{"formula": "InN₄Sc₂Y", "sg": "R3̄m", "case": "+2% biaxial strain in the (10-10) plane", "xc": "PBEsol", "hole effective mass (harmonic mean over directions) [m_e]": 0.411, "ΔE vs. the undeformed cell [meV per atom]": 11.54, "mean in-plane stress (negative in compression) [GPa]": 7.406}
{"formula": "AlCa₂O₆V", "sg": "Fm3̄m", "case": "at 6 GPa", "xc": "r²SCAN", "remark": "doubtful", "hole effective mass (harmonic mean over directions) [m_e]": 1.048}
{"formula": "Al₄As₃Sb", "sg": "R3m", "xc": "LDA", "hole effective mass (harmonic mean over directions) [m_e]": 0.246}
{"formula": "CaTi2GeO6", "sg": "Fm-3m", "case": "at 6 GPa", "xc": "optB88-vdW", "remark": "doubtful", "hole effective mass (harmonic mean over directions) [m_e]": 1.251}